First-principles data

B1 MnO (001), d_slab = 6.7 Å
functional: DFT-LDA
remark: not the ground state
net moment: 2.45 μB/atom

Heusler MnCo2Si [Fm-3m], (110) surface, 7.9 Å film
functional: DFT (PBE)
net moment: 1.12 μB/atom

L12 Fe3Ni
functional: AM05
net moment: 1.81 μB/atom

ScSe, (001) film, about 8 Å thick, with Mn for the outermost Sc
functional: DFT (PBE)
net moment: 1.51 μB/atom

Bh CoPt [P-6m2]
functional: DFT (PBE)
net moment: 1.10 μB/atom
experiment: CoPt (L1_0, P4/mmm): saturation moment per atom 0.95 μB (sample only partially ordered, neutron diffraction)

Fe5CoNi4 [P2/m, #10]
functional: DFT (PBEsol)
net moment: 1.63 μB/atom

VOCl [Pmmn, #59], isolated sheet, 2-layer-thick film
functional: LDA+U
net moment: 0.67 μB/atom

O'3-NaNiO2 [C2/m], (100) surface, 10.0 Å film
functional: LDA+U
net moment: 0.25 μB/atom

CoSi2, (110) thin film, approx. thickness 8 Å, Cu instead of the outermost Si
functional: DFT (PBEsol)
net moment: 0.08 μB/atom

Fe2CoNi [Pmmm, #47]
functional: DFT (PBEsol)
net moment: 1.87 μB/atom

Co2PdNi2 [I4mm, #107]
functional: r2SCAN meta-GGA
net moment: 1.10 μB/atom

Cu, (110) thin film, approx. thickness 10 Å, Fe instead of the outermost Cu
functional: DFT (PBE)
net moment: 0.78 μB/atom

VSb2 (101) [I4/mcm, #140], d_slab = 6.3 Å
functional: r2SCAN meta-GGA
remark: doubtful
net moment: 0.30 μB/atom

LiMnAs [P4/nmm], (100) surface, 5.7 Å film
functional: DFT (PBEsol)
remark: not the ground state
net moment: 0.86 μB/atom

NiP2SnSe6 [C2, #5]
functional: rev-vdW-DF2
net moment: 0.17 μB/atom

Y2Mn2AlSb [Amm2, #38]
functional: r2SCAN meta-GGA
net moment: 1.18 μB/atom